First-principles data

elementary step Ir(cyclo[C(CHCH₃)CHCHCHCH])(COD)* → Ir(COD)* + cyclo[C(CHCH₃)CHCHCHCH]* over Ir(111), cod: 1,5-cyclooctadiene | harmonic transition-state theory on r2SCAN+rVV10//rev-vdW-DF2 (remark: the same calculation in rev-vdW-DF2 missed its lab check on barriers; an adsorbate's ring lies on the surface, and has nearly left its metal) | log10 of the forward rate constant in s⁻¹ at 200 °C 9.2 | log10 of the forward rate constant in s⁻¹ at 300 °C 10.0 | log10 of the forward rate constant in s⁻¹ at 400 °C 10.5
the reaction SiFI3* → SiI3* + F* on Mo/Si-terminated tetragonal MoSi2(110) | harmonic transition-state theory on rev-vdW-DF2 (remark: this method missed its lab check on barriers; the saddle has no imaginary mode on a rigid slab; it probably has a faster way to split; an earlier saddle may be higher) | log10 of the forward rate constant in s⁻¹ at 200 °C 6.3 | log10 of the forward rate constant in s⁻¹ at 300 °C 7.5 | log10 of the forward rate constant in s⁻¹ at 400 °C 8.3 | log10 of the reverse rate coefficient in s⁻¹ per surface site at 300 °C, for unit coverages of the reacting species 9.3 | log10 of the reactive sticking probability at 300 °C 0.0
CHC(O)O* dissociation to CC(O)O* + H* at the (100) surface of rhodium | harmonic transition-state theory on r2SCAN+rVV10//rev-vdW-DF2 (remark: the same calculation in rev-vdW-DF2 missed its lab check on barriers) | log10 of the forward rate constant in s⁻¹ at 200 °C 6.6 | log10 of the forward rate constant in s⁻¹ at 300 °C 7.9 | log10 of the forward rate constant in s⁻¹ at 400 °C 8.7 | log10 of the reverse rate coefficient in s⁻¹ per surface site at 300 °C, for unit coverages of the reacting species 6.4
reaction Ru(C2H5)Cp(CO)2* → Ru(cyclo[CCHCHCHCH])(C2H5)(CO)2* + H* on Ru(10-15) precovered with 11.8 H per nm², A = 1.69 nm² | harmonic transition-state theory on rev-vdW-DF2 (remark: this method missed its lab check on clean surfaces' barriers; only an estimate, as no saddle converged; may be too fast, as any rise to the separated fragments isn't counted) | log10 of the forward rate constant in s⁻¹ at 200 °C 7.2 | log10 of the forward rate constant in s⁻¹ at 300 °C 8.1 | log10 of the forward rate constant in s⁻¹ at 400 °C 8.7 | log10 of the unblocked reaction probability per gas-surface encounter at 300 °C (no blocking by the layer) 0.0
decomposition of adsorbed SiCl₂N(C(CH₃)(NCH₃))(CH₃) to adsorbed N,N'-dimethylacetamidinate and adsorbed SiCl₂ over the Co/Si-terminated (110) surface of CoSi₂, Me-amd: N,N'-dimethylacetamidinate | harmonic transition-state theory on r2SCAN+rVV10//rev-vdW-DF2 (remark: the same calculation in rev-vdW-DF2 missed its lab check on barriers) | log10 of the forward rate constant in s⁻¹ at 200 °C 8.6 | log10 of the forward rate constant in s⁻¹ at 300 °C 9.6 | log10 of the forward rate constant in s⁻¹ at 400 °C 10.2 | log10 of the reverse rate coefficient in s⁻¹ per surface site at 300 °C, for unit coverages of the reacting species 8.5
reaction Ni(C₂H₅)Cl* + H* → NiCl* + C₂H₆* on Al-terminated NiAl(100) | harmonic transition-state theory on rev-vdW-DF2 (remark: this method missed its lab check on barriers) | log10 of the forward rate constant in s⁻¹ at 200 °C, per site at unit coverages 2.5 | log10 of the forward rate constant in s⁻¹ at 300 °C, per site at unit coverages 4.5 | log10 of the forward rate constant in s⁻¹ at 400 °C, per site at unit coverages 5.8 | log10 of the reverse rate coefficient in s⁻¹ per surface site at 300 °C, for unit coverages of the reacting species 7.0
reaction H2* → 2 H* on Ni/Si-terminated NiSi(010) (axes b < a < c) | harmonic transition-state theory on r2SCAN+rVV10//rev-vdW-DF2 (remark: the same calculation in rev-vdW-DF2 missed its lab check on barriers) | log10 of the forward rate constant in s⁻¹ at 200 °C 10.0 | log10 of the forward rate constant in s⁻¹ at 300 °C 10.5 | log10 of the forward rate constant in s⁻¹ at 400 °C 10.8 | log10 of the reverse rate coefficient in s⁻¹ per surface site at 300 °C, for unit coverages of the reacting species 2.0 | log10 of the reactive sticking probability at 300 °C -2.8
RuO₄(ads) → RuO₃(ads) + O(ads) on RuAl(100) (Al termination, H precoverage 16.7 nm⁻²), A = 1.07 nm² | harmonic transition-state theory on RPBE//rev-vdW-DF2 (remark: the surface itself rearranges; the layer rearranges into a higher form than its reference, and a lower one may exist; the saddle has no imaginary mode on a rigid slab; may be too fast, as any rise to the separated fragments isn't counted) | log10 of the forward rate constant in s⁻¹ at 200 °C 4.2 | log10 of the forward rate constant in s⁻¹ at 300 °C 5.8 | log10 of the forward rate constant in s⁻¹ at 400 °C 6.9
reaction MoCp2Cl* → MoCp2* + Cl* on Mo(110) | harmonic transition-state theory on RPBE//rev-vdW-DF2 (remark: an adsorbate's ring lies on the surface, and has nearly left its metal) | log10 of the forward rate constant in s⁻¹ at 200 °C 12.1 | log10 of the forward rate constant in s⁻¹ at 300 °C 12.2 | log10 of the reverse rate coefficient in s⁻¹ per surface site at 300 °C, for unit coverages of the reacting species 5.7
the reaction Al(CH3)Cl2* → AlCl2* + CH3* on Al/Cu-terminated η2-CuAl(001) (axes b < c < a) | harmonic transition-state theory on rev-vdW-DF2 (remark: this method missed its lab check on barriers) | log10 of the forward rate constant in s⁻¹ at 200 °C 5.8 | log10 of the forward rate constant in s⁻¹ at 300 °C 7.0 | log10 of the forward rate constant in s⁻¹ at 400 °C 7.8 | log10 of the reverse rate coefficient in s⁻¹ per surface site at 300 °C, for unit coverages of the reacting species 9.4 | log10 of the reactive sticking probability at 300 °C 0.0
the reaction Cu(P(CH3)3)(acac)* → Cu(acac)* + P(CH3)3* on Al-terminated θ-CuAl2(001) precovered with 15.9 Al per nm², 1.83 nm² cell, acac: acetylacetonate | harmonic transition-state theory on RPBE//rev-vdW-DF2 (remark: an adsorbed state may be short-lived; may be too fast, as any rise to the separated fragments isn't counted) | log10 of the forward rate constant in s⁻¹ at 200 °C 13.0 | log10 of the forward rate constant in s⁻¹ at 300 °C 13.1 | log10 of the forward rate constant in s⁻¹ at 400 °C 13.1
reaction Al(CH3CH(CH2)CH3)2(Me-amd)* → Al(CH3CH(CH2)CH3)(Me-amd)* + CH3CH(CH2)CH3* on Al-terminated Ni2Al3(10-11), Me-amd: N,N'-dimethylacetamidinate | harmonic transition-state theory on rev-vdW-DF2 (remark: this method missed its lab check on barriers; the barrier may be too low, as DFT didn't follow the whole path) | log10 of the forward rate constant in s⁻¹ at 200 °C 8.3 | log10 of the forward rate constant in s⁻¹ at 300 °C 9.0 | log10 of the forward rate constant in s⁻¹ at 400 °C 9.6 | log10 of the reverse rate coefficient in s⁻¹ per surface site at 300 °C, for unit coverages of the reacting species -0.8 | log10 of the reactive sticking probability at 300 °C 0.0